First-principles data

Mo$_4$GaAlC$_2$ [#187] by r2SCAN -> shear modulus 113.2 GPa, Young's modulus 286 GPa
Cu2SO4 [Fddd] by r2SCAN+rVV10 -> shear modulus 24 GPa, Young's modulus 66 GPa
ScHf$_5$N$_5$ [#12] by r2SCAN -> shear modulus 143 GPa, Young's modulus 357 GPa
Hf$_4$NbGe$_4$ [#62] by r2SCAN -> shear modulus 85 GPa, Young's modulus 215 GPa
Ca2CdAs2 [Cmc21] by r2SCAN -> shear modulus 30 GPa, Young's modulus 74 GPa
ordered Mg$_{0.2}$Zn$_{0.8}$Te [#119] by r2SCAN+rVV10 -> shear modulus 22 GPa, Young's modulus 56 GPa
L21 Ni$_2$MnSi by r2SCAN -> shear modulus 40 GPa, Young's modulus 112 GPa
CsBa$_2$Cr$_2$F$_{11}$ [#139] by r2SCAN+U -> shear modulus 17 GPa, Young's modulus 45 GPa